{"formula": "hydroxylated α-cristobalite SiO₂(101) with 4.9 single silanols per nm²", "case": "reaction O-SiH2(NHtBu)* + OH → O-SiH(NHtBu)(OH)* + H (ligand's substitution by a radical; following O-H* + SiH2(NHtBu)2 → O-SiH2(NHtBu)* + tBuNH2; the grafted Si is bonded to one O of the surface), slab model with a 1.63 nm² lateral cell", "xc": "r²SCAN+rVV10", "remark": "not checked against measurements; other bonds change too", "energy change on going from the separated reactants to the separated products [eV]": 0.04}
{"formula": "monoclinic (P21/c) ZrO2 with Y on 12.5% of the cation sites, Si on 6.25% of the cation sites and compensating vacancies on 3.12% of the O sites", "case": "stress-free, one quasi-random Zr26Y4Si2O62 cell", "xc": "DFT (LDA)", "remark": "the monoclinic phase is strongly distorted", "tr(ε^S)/3 (static, relative)": 18.6, "lowest principal static κ at fixed strain": 16.5, "intermediate principal static dielectric constant at constant strain": 18.1, "largest principal static dielectric constant at fixed strain": 21.3}
{"formula": "3C-SiC", "sg": "F-43m", "case": "B on Si's site, in the growth that favours it most, with chemical potentials relative to the elements of -0.16 eV for B and -0.59 eV for Si", "xc": "r²SCAN with HSE06 band edges", "remark": "not checked against measurements", "formation energy at the VBM for charge state 0 [eV]": 2.56}
{"formula": "I-covered W(110) at a coverage of 4.7 I atoms/nm², starting from the clean surface", "case": "reaction HI(g) → I(surface) + 1/2 H2(g), periodic surface cell, 0.85 nm² in area", "xc": "RPBE//r²SCAN+rVV10", "remark": "r2SCAN+rVV10 missed its lab check", "average reaction energy from zero to this coverage [eV]": -1.86}